DFT results

compound & symmetry & system & functional & remark & mean carrier speed at the Fermi energy [10⁵ m/s] \\
\hline
InAlNSb & R3m & +2% biaxial strain in the (0001) plane, other dimensions held & r²SCAN & doubtful & 4.459 \\